{"formula": "Zr2Se3Te", "sg": "P-6m2", "xc": "rVV10", "remark": "without LO-TO splitting", "highest zone-center phonon [cm⁻¹]": 237}
{"formula": "InSi", "sg": "Cmcm", "xc": "GAM", "density of states within about 0.2 eV of the Fermi level [states/eV per atom]": 0.412}
{"formula": "Nb2RuAl3", "sg": "R-3m", "xc": "PET-OMAD-S (machine-learned potential)", "elastic constant C44 [GPa]": 98.57, "Poisson's ratio (Hill average)": 0.272, "longitudinal speed of sound in a polycrystal [km/s]": 6.442, "transverse speed of sound in a polycrystal [km/s]": 3.603, "elastic Debye temperature [K]": 481.6}
{"formula": "TiPd2Sn", "sg": "P4/mmm", "xc": "TM", "remark": "doubtful: it includes the strain energy of another functional's geometry", "formation energy [eV per atom]": -0.59}
{"formula": "Nb5Pb", "sg": "Cmmm", "xc": "PBEsol", "remark": "without LO-TO splitting", "highest zone-center phonon [cm⁻¹]": 236}
{"formula": "wurtzite-stannite copper zinc silicon sulfide", "case": "+2.25% uniaxial strain along [001]", "xc": "PBEsol", "energy relative to the unstrained cell [meV/atom]": 4.090, "uniaxial stress, positive in tension [GPa]": 3.312}
{"formula": "CsLaO2", "sg": "R3m", "xc": "PET-MAD-S 1.6 (machine-learned potential)", "lowest optical phonon at the zone centre (negative if imaginary) [cm⁻¹]": 36.83}
{"formula": "Ga2Al2P3As", "sg": "Pmm2", "xc": "HSE06", "computed band gap [eV]": 2.09}
{"formula": "Ta4InGeN2", "sg": "P-6m2", "xc": "r²SCAN", "density [g/cm³]": 13.32, "mean distance to the nearest neighbour [Å]": 2.338, "lattice constant a [Å]": 3.207, "lattice constant c [Å]": 13.15, "mean distance from the Ta site to its 3 nearest neighbours [Å]": 2.170}
{"formula": "Al4GeO8", "sg": "C2/m", "case": "+1% uniaxial strain along [100]", "xc": "r²SCAN", "longest distance from Al to its first shell of neighbours [Å]": 2.011, "mean transverse strain [%]": -0.247}
{"formula": "Co2Fe3", "sg": "C2/m", "case": "+2.4% biaxial strain in the (001) plane, other dimensions held", "xc": "optB88-vdW", "magnetic moment [μB per atom]": 2.26}
{"formula": "triclinic CaGe2O5", "case": "-2% biaxial strain in the (100) plane", "xc": "r²SCAN+D3(BJ)-ATM", "energy relative to the unstrained cell [meV/atom]": 8.948, "mean in-plane stress, positive in tension [GPa]": -6.470}
{"formula": "B-tantalum pentoxide", "case": "at 9 GPa", "xc": "PBEsol", "remark": "without LO-TO splitting", "highest zone-center phonon [cm⁻¹]": 963}
{"formula": "LaPdIrGe2", "sg": "I-4m2", "xc": "WC", "density of states within about 0.2 eV of the Fermi level [states/eV per atom]": 0.826}
{"formula": "MoSTe", "sg": "R3m", "case": "+2% biaxial strain in the (0001) plane", "xc": "r²SCAN+D3(BJ)", "lattice constant a [Å]": 3.417, "lattice constant c [Å]": 19.27, "density [g/cm³]": 6.534, "mean distance to the nearest neighbour [Å]": 2.534, "shortest distance from Mo to its first shell of neighbours [Å]": 2.442, "longest distance from Mo to its first shell of neighbours [Å]": 2.718}
{"formula": "LaZrSbO6", "sg": "P312", "xc": "MACE-MPA-0 (machine-learned potential)", "formation energy [eV per atom]": -2.85}